Task: estimate the HISS result for Ta₅Cu (#65).
Answer: DOS near E_F (about ±0.2 eV) 0.437 states/eV per atom

Q: What does r2SCAN+D4 give for Ca₂Mg₃Cu (#166)?
A: The DOS near E_F (about ±0.2 eV) is 0.643 states/eV per atom.

Task: estimate the LDA result for Mg2NiCu3 (R-3m) (on the lattice of Mg2IrCu3).
Answer: DOS near E_F (about ±0.2 eV) 0.325 states/eV per atom

Q: What does PBEsol give for MgScIrNi (F-43m) (on the lattice of MgScIrRh)?
A: The DOS near E_F (about ±0.2 eV) is 0.382 states/eV per atom, the average electron speed at the Fermi level is 4.191 10⁵ m/s and the maximum atom-resolved spin moment is 0.000 μB.

Q: What does PBEsol give for SnCu (#191)?
A: The DOS near E_F (about ±0.2 eV) is 0.395 states/eV per atom and the relative energy E_rel (reference: P63/mmc structure) is 98.95 meV/atom.

Task: estimate the optB88-vdW result for YTe (#129).
Answer: DOS near E_F (about ±0.2 eV) 0.527 states/eV per atom and average electron speed at the Fermi level 5.307 10⁵ m/s

Task: estimate the optB86b-vdW+SOC result for Mn₂PtGe (#123).
Answer: DOS near E_F (about ±0.2 eV) 0.836 states/eV per atom, maximum atom-resolved spin moment 3.039 μB and largest magnitude of the atomic orbital moment μ_L 0.040 μB

Task: estimate the r2SCAN result for V₂In (#139) (biaxially strained by -1% in the (001) plane).
Answer: DOS near E_F (about ±0.2 eV) 0.616 states/eV per atom, average electron speed at the Fermi level 3.907 10⁵ m/s, E(ε) − E(0) 2.878 meV/atom and average in-plane stress (σ_xx + σ_yy)/2 (tensile > 0) -2.924 GPa